Formula & Space group & Functional & Remark & Result \\
\hline
cubic ordered ZnTe$_{0.125}$Se$_{0.875}$ & F$\bar{4}$3m & perturbation theory (r2SCAN) & - & electronic dielectric constant supplied to AMSET 6.6 \\
hexagonal NdCdGa & P$\bar{6}$2m & r2SCAN & 4f moments left out & magnetization M 0.00 μB/atom \\